compound & space group & case & theory & remark & result \\
\hline
triclinic Mg7AgSi4 & P-1, triclinic & dopants on nearby sites & HSE06 & - & DOS near EF (about ±0.4 eV) 0.222 states/eV per atom \\
Ti3Cu4Si2 & P-62m & (10-10) surface, 10.5 Å film & AM05 & - & calculated electronic band gap 0.00 eV \\
monoclinic ZrFe5Ga7 & Cm, monoclinic & neutral Fe vacancy (next to 3 Fe and 7 Ga), cell size N_atoms = 26 & HSE06 & - & DOS near EF (about ±0.4 eV) 0.301 states/eV per atom; spin polarisation of the electronic states near the Fermi level -21.42 %; net μ_spin per cell 22.87 μB; highest spin magnetic moment among all atomic sites 3.016 μB \\
tetragonal B4CO4 & I-4, tetragonal & - & PBEsol & - & lowest ω_opt(Γ) (< 0 if imaginary) 475.1 cm-1 \\
NbRu3 & I4/mmm & (100) surface, 5.8 Å film & r2SCAN+SOC & - & E_vac − EF 4.55 eV \\
chalcopyrite CdGeP2 & - & Au on the Ge site, substitution level 1/10 & PBEsol & - & substitutional energy 1.85 eV \\
pyrite-type PdN2 & Pa-3 & As substituting for Pd, 25% As & r²SCAN & - & lattice parameter along the a axis 4.893 angstrom; average nearest-neighbor distance at the 6-coordinate dopant site 2.133 angstrom \\
monoclinic Ru5Rh2Al7 & P2/m, monoclinic & Si on the Al site (site 3 of 4), substitution level 1/14 & r²SCAN & - & substitutional energy -0.21 eV \\
CoTeBr & Pmmn & sheet, 1 layer & HSE06 & - & DOS near EF (about ±0.2 eV) 0.231 states/eV per atom; spin polarisation of the electronic states near the Fermi level 13.29 %; highest spin magnetic moment among all atomic sites 0.801 μB \\
rhombohedral IrRh2Pt & R-3m, rhombohedral & - & vdW-DF-cx & - & calculated electronic band gap 0.00 eV \\
orthorhombic Ca3Al2Si2 & Immm, orthorhombic & (0 1 0) face, 11.1 Å slab & r²SCAN & - & surface energy 1.01 J/m² \\
monoclinic GaI2 & C2, monoclinic & (1 0 0) face, 20.6 Å slab & HSE12s & - & CBM depth below vacuum 3.63 eV \\
monoclinic ordered In0.5Al0.5Cl3 & C2, monoclinic & nanosheet, 3 layers thick & OFR2 & - & CBM depth below vacuum 3.79 eV \\
monoclinic GeCu2O4 & C2/c, monoclinic & vanadium on the Ge site, substitution level 1/4 & r²SCAN & doubtful & net μ_spin per cell 0.000 μB; highest spin magnetic moment among all atomic sites 0.628 μB \\
La3Ga4 & Immm & - & PET-MAD-S 1.6 (machine-learned potential) & - & incompressibility 55 GPa \\
Ti5CuSb3 & P63/mcm & Nb substituting for Ti (8-fold site), 1 in 20 & r2SCAN+D3(BJ)+SOC & - & DOS near EF (about ±0.4 eV) 0.650 states/eV per atom \\